First-principles data

Task: estimate the r²SCAN+rVV10 result for CsLiCl2 [P4/nmm].
Answer: r2SCAN phonon-mode CTE compensation ratio −α_neg/α_pos at 300 K 4 %